Simulation summary

Cd<sub>2</sub>Zn<sub>8</sub>Te<sub>3</sub>S<sub>3</sub>Se<sub>4</sub> [Pm, #6] by PBEsol (remark: doubtful: it includes the strain energy of another functional's geometry) => mixing enthalpy with respect to Cm CdZn<sub>4</sub>S<sub>3</sub>Se<sub>2</sub> and Cm CdZn<sub>4</sub>Te<sub>3</sub>Se<sub>2</sub> 8.374 meV atom⁻¹